Compound  Space group  Theory  Result
Ga2SnF8  P-3m1  DFT (r2SCAN)  nearest neighbours (Ga–F) 1.80 Å; nearest neighbours (Sn–F) 2.39 Å
Ca2ZnSi2  C2/m  DFT (r2SCAN)  nearest neighbours (Si–Si) 2.34 Å; nearest neighbours (Zn–Si) 2.42 Å; nearest neighbours (Ca–Si) 3.00 Å
Ba2Sr2Ca5  C2/m  DFT (r2SCAN)  nearest neighbours (Ca–Ca) 3.82 Å; nearest neighbours (Ba–Ca) 3.87 Å; nearest neighbours (Sr–Sr) 3.98 Å
half-Heusler ZrCoAs  -  DFT (r2SCAN)  nearest neighbours (Co–As) 2.51 Å; nearest neighbours (Zr–Co) 2.51 Å
SnO(SeO3)  Ima2  DFT (r2SCAN)  nearest neighbours (Se–O) 1.69 Å; nearest neighbours (Sn–O) 2.04 Å
RbLiCoO3  Cmcm  r²SCAN+U  nearest neighbours (Co–O) 1.76 Å; nearest neighbours (Li–O) 2.01 Å; nearest neighbours (Rb–O) 2.72 Å
La2Pd6Sb  C2/m  DFT (r2SCAN)  nearest neighbours (Pd–Sb) 2.62 Å; nearest neighbours (La–Pd) 3.00 Å
Mn2VAl  P4/mmm  DFT (r2SCAN)  nearest neighbours (Mn–Al) 2.62 Å; nearest neighbours (Mn–V) 2.62 Å
YNi6Si6  P-4b2  DFT (r2SCAN)  nearest neighbours (Ni–Si) 2.26 Å; nearest neighbours (Y–Si) 3.04 Å; nearest neighbours (Y–Ni) 3.07 Å
Ba3BiAs  P2_1/c  r²SCAN+rVV10  nearest neighbours (Ba–As) 3.19 Å; nearest neighbours (Ba–Bi) 3.53 Å
TcRu  P-6m2  DFT (r2SCAN)  nearest neighbours (Tc–Ru) 2.67 Å
ScRhGa3  Pm-3m  DFT (r2SCAN)  nearest neighbours (Rh–Ga) 2.60 Å; nearest neighbours (Ga–Ga) 2.70 Å; nearest neighbours (Sc–Ga) 2.83 Å
Co3Ni  I4/mmm  DFT (r2SCAN)  nearest neighbours (Co–Co) 2.47 Å; nearest neighbours (Co–Ni) 2.47 Å
C2H14N6O6P2Zn  Fdd2  r²SCAN+rVV10  nearest neighbours (N–H) 1.01 Å; nearest neighbours (C–N) 1.33 Å; nearest neighbours (P–H) 1.41 Å; nearest neighbours (P–O) 1.51 Å; nearest neighbours (Zn–O) 1.93 Å
PmSeCl  P2_1/m  r²SCAN+rVV10  nearest neighbours (Pm–Cl) 2.87 Å; nearest neighbours (Pm–Se) 2.90 Å
RbLiBi2Mo4O16  C2/c  DFT (r2SCAN)  nearest neighbours (Mo–O) 1.73 Å; nearest neighbours (Li–O) 2.02 Å; nearest neighbours (Bi–O) 2.27 Å; nearest neighbours (Rb–O) 2.78 Å
Sr2Ir3PtGa4  P-4m2  DFT (r2SCAN)  nearest neighbours (Ir–Ga) 2.52 Å; nearest neighbours (Pt–Ga) 2.52 Å; nearest neighbours (Sr–Ga) 3.28 Å
CsZnScF6  Imma  DFT (r2SCAN)  nearest neighbours (Zn–F) 1.97 Å; nearest neighbours (Sc–F) 2.00 Å; nearest neighbours (Cs–F) 3.08 Å
FePd14Au  Amm2  DFT (r2SCAN)  nearest neighbours (Fe–Pd) 2.72 Å; nearest neighbours (Pd–Pd) 2.73 Å; nearest neighbours (Pd–Au) 2.75 Å
Y4Au3Zn  Pmm2  DFT (r2SCAN)  nearest neighbours (Au–Zn) 2.88 Å; nearest neighbours (Y–Au) 2.99 Å
CuAsSe  P-3m1  DFT (r2SCAN)  nearest neighbours (Cu–As) 2.35 Å; nearest neighbours (Cu–Se) 2.36 Å
EuAl2O(BO3)2  R32  DFT (r2SCAN)  nearest neighbours (B–O) 1.37 Å; nearest neighbours (Al–O) 1.68 Å; nearest neighbours (Eu–O) 2.54 Å
BaPdScSe3  P2_1/m  r²SCAN+rVV10  nearest neighbours (Pd–Se) 2.48 Å; nearest neighbours (Sc–Se) 2.70 Å; nearest neighbours (Ba–Se) 3.21 Å
Hf3FeSn  P2_1/m  DFT (r2SCAN)  nearest neighbours (Fe–Fe) 2.23 Å; nearest neighbours (Hf–Fe) 2.51 Å; nearest neighbours (Hf–Sn) 2.94 Å
Sr2CrSbO6  C2/m  r²SCAN+U  nearest neighbours (Sb–O) 1.97 Å; nearest neighbours (Cr–O) 2.00 Å; nearest neighbours (Sr–O) 2.53 Å
Zr5Ru6Sb  Immm  DFT (r2SCAN)  nearest neighbours (Zr–Ru) 2.78 Å; nearest neighbours (Ru–Sb) 2.81 Å
GaCmI  P-3m1  r²SCAN+rVV10  nearest neighbours (Ga–Ga) 2.52 Å; nearest neighbours (Ga–Cm) 2.98 Å; nearest neighbours (Cm–I) 3.18 Å
ZnPdF5  C2/c  DFT (r2SCAN)  nearest neighbours (Zn–F) 1.94 Å; nearest neighbours (Pd–F) 1.95 Å
CuMg30ZnO32  P4/mmm  DFT (r2SCAN)  nearest neighbours (Cu–O) 2.01 Å; nearest neighbours (Mg–O) 2.04 Å; nearest neighbours (Zn–O) 2.11 Å
CsBiGeI6  P312  r²SCAN+rVV10  nearest neighbours (Ge–I) 3.00 Å; nearest neighbours (Bi–I) 3.08 Å; nearest neighbours (Cs–I) 3.76 Å
Ti2Fe12P7  P-6  DFT (r2SCAN)  nearest neighbours (Fe–P) 2.15 Å; nearest neighbours (Ti–P) 2.70 Å
Rb4AgNp3O12  Im-3m  r²SCAN+U  nearest neighbours (Np–O) 1.91 Å; nearest neighbours (Ag–O) 2.40 Å; nearest neighbours (Rb–O) 3.05 Å